DFT results

Crystal & Symmetry & Case & Theory & Length of the most stretched Al–O bond at 10% tensile strain [Å] & Length of the most stretched Al–O bond at 11.2% tensile strain [Å] & Length of the most stretched Al–O bond at 12.5% tensile strain [Å] \\
\hline
Al2O3 & R-3c & corundum-type structure, in tension along [10-1-1], other stresses relaxed & r²SCAN & 2.274 & 2.336 & 2.398 \\